Calculated properties

polar o-phase (Pca21) Hf<sub>0.5</sub>Zr<sub>0.5</sub>O<sub>2</sub> (011) film with 8 layers of metal ions and vacuum on both sides, 2 × (F⁻ adsorbate on the positive side, substitutional F at an O site on the negative side) per 37 Å² cell, Hf and Zr occupying alternate planes, polar along c by one-shot HSE06 on r2SCAN+rVV10 orbitals and geometries (remark: not checked against measurements; it may have no barrier to the lower form; only metastable; the k-mesh can miss a band edge) -> ionization potential (IP) on the positive-polarization side 6.87 eV, ionization potential of the negatively polarized surface 6.65 eV, electron affinity of the positive polar surface 1.69 eV, χ (P⁻ surface) 1.46 eV, calculated band gap (counting any surface states) 5.19 eV
ZnO, layered hexagonal, buckling suppressed by constraint, Mn dopant on 33.3% of cation sites, no applied stress, one SQS realization with cell contents Zn<sub>32</sub>Mn<sub>16</sub>O<sub>48</sub> by r2SCAN+rVV10 -> effective coordination number around Zn 4.5, mean Zn bond length 2.036 Å, effective coordination number around Mn 4.8, mean Mn bond length 2.104 Å, effective coordination number around O 4.5, mean O bond length 2.058 Å
the reaction MoCp(CO)(NO)* → MoCp(NO)* + CO* on Mo(111) by r2SCAN+rVV10//rev-vdW-DF2 (remark: this method puts whole depositions too far uphill) -> energy of reaction with all species adsorbed separately 0.11 eV
first transition state in the aqueous cleavage of the Si-N bond of Si(OSiH3)3-NHSiH3 (a cluster model of silicon oxynitride) by HF with HCl, 3 further explicit waters, etchant at 1 mol/L, its parts already together, associative path; at this point: Si-F forms and 2 H transfers by B3LYP-D4/C-PCM -> Si–N(leaving group) distance 1.848 Å, absolute value of the imaginary frequency 204 1/cm, Si···F distance for the bond being formed 2.328 Å, angle of the bond being formed to the leaving-group bond 177 degrees
polar orthorhombic (Pca21) ZrO2 with Mg on 6.25% of the cation sites and compensating vacancies on 3.12% of the O sites, clamped to the polar phase's (001) plane at +2% biaxial strain, in its own lowest orientation, one quasi-random Zr30Mg2O62 cell by r2SCAN+rVV10 (remark: not checked against measurements) -> energy relative to the polar orthorhombic Pca2_1 film -15.1 meV per formula unit
amorphous In-Ga oxide (In:Ga = 1:2), O atom (bonded to 3 In at 2.04 to 2.30 Å), defect-free, quenched sample 6 by HSE06 on r2SCAN geometries (remark: such values missed their lab check; a learned potential made the glass) -> ¹⁷O C_Q 6.08 MHz
Si dangling bond (backed by two N and one O) with added S near the interface of SiO2 on Si3N4, at a depth of 0.7 Å in amorphous Si<sub>3</sub>N<sub>4</sub> from interface 2 by r²SCAN (remark: one site in one model; one charge is only metastable; a lower structure may be missing; the passivant also bonds to other atoms; a nearby site is lower; a lower state of another sort isn't counted; the same calculation in HSE06 missed its lab check) -> +1/0 trap level above the valence band edge of amorphous Si<sub>3</sub>N<sub>4</sub> -0.77 eV
alpha-Al<sub>2</sub>O<sub>3</sub>, chlorine–zirconium defect pair (Cl<sub>O</sub>–Zr<sub>Al</sub>), energetically preferred configuration in each charge state by DD-r2SCAN (remark: the spin is unsure; the supercell may bias an open shell's anisotropy; not checked against measurements) -> lowest eigenvalue of the elastic dipole tensor in charge state 0 (positive for lattice expansion) 31.0 eV, middle principal value of the elastic dipole tensor P<sub>ij</sub> at q = 0 (positive = expands the crystal) 44.4 eV, largest principal value of the elastic dipole tensor in charge state 0 (positive for lattice expansion) 51.1 eV